Simulation summary

HfV2S4 [P2/m] / r²SCAN / magnetization M 0.00 μB per atom
InKAt$_4$ [I-42m] / r²SCAN / magnetization M 0.00 μB per atom
PbSnF$_8$ (lead tin fluoride) [C2/c] / r2SCAN+rVV10 / magnetization M 0.00 μB per atom
BaCa$_2$Br$_6$ (barium calcium bromide) [I-42m] / r2SCAN+rVV10 / magnetization M 0.00 μB per atom
MnSbF$_7$ [C2/m] / r2SCAN+rVV10 / magnetization M 0.00 μB per atom
CsTlCl$_2$ (cesium thallium chloride) [Fm-3m] / HSEsol / magnetization M 0.00 μB per atom
Rb$_2$Fe$_3$O$_8$B$_2$ [C2] / r²SCAN / magnetization M 0.27 μB per atom
CoF2 [Pa-3] / r2SCAN+U / magnetization M 0.00 μB per atom
RbNa$_3$Pt$_2$C$_4$ (rubidium sodium platinum carbide) [P2$_1$/m] / r²SCAN / magnetization M 0.00 μB per atom
MgRhF$_6$ (magnesium rhodium fluoride) [R-3] / r²SCAN / magnetization M 0.12 μB per atom
Ra$_2$BiTaO$_6$ (radium bismuth tantalum oxide) [P3m1] / HSE06 / magnetization M 0.00 μB per atom
AgHgVO$_4$ (silver mercury vanadium oxide) [C2] / r²SCAN / magnetization M 0.00 μB per atom